Simulation summary

optB88-vdW//rev-vdW-DF2 gives antifluorite Ir₂P (remark: not checked against measurements) a free energy of formation from the elements (solid Ir + black phosphorus) at 200 °C, harmonic approximation of -0.318 eV per atom, a free energy of formation from the elements (solid Ir + black phosphorus) at 300 °C, harmonic approximation of -0.317 eV per atom and a free energy of formation from the elements (solid Ir + black phosphorus) at 400 °C, harmonic approximation of -0.316 eV per atom.

optB88-vdW//rev-vdW-DF2 predicts that BN (No. 187) (remark: not checked against measurements) has a ΔG_f(200 °C) in the harmonic approximation, relative to α-B and N₂(g) at 1 bar of -1.134 eV per atom, a ΔG_f(300 °C) in the harmonic approximation, relative to α-B and N₂(g) at 1 bar of -1.088 eV per atom and a ΔG_f(400 °C) in the harmonic approximation, relative to α-B and N₂(g) at 1 bar of -1.042 eV per atom.

r²SCAN+rVV10//rev-vdW-DF2 predicts that TiCl₄ (No. 14) (remark: not checked against measurements; has imaginary modes) has a Δ_fG at T = 200 °C, harmonic, referenced to Ti(s) + Cl₂(g) at p(Cl₂) = 1 bar of -1.603 eV per atom, a Δ_fG at T = 300 °C, harmonic, referenced to Ti(s) + Cl₂(g) at p(Cl₂) = 1 bar of -1.548 eV per atom and a Δ_fG at T = 400 °C, harmonic, referenced to Ti(s) + Cl₂(g) at p(Cl₂) = 1 bar of -1.495 eV per atom.

r²SCAN+rVV10//rev-vdW-DF2 gives beta-Ta₂H (remark: not checked against measurements) a Δ_fG at T = 200 °C, harmonic, referenced to Ta(s) + H₂(g) at p(H₂) = 1 bar of -0.057 eV per atom, a Δ_fG at T = 300 °C, harmonic, referenced to Ta(s) + H₂(g) at p(H₂) = 1 bar of -0.031 eV per atom and a Δ_fG at T = 400 °C, harmonic, referenced to Ta(s) + H₂(g) at p(H₂) = 1 bar of -0.004 eV per atom.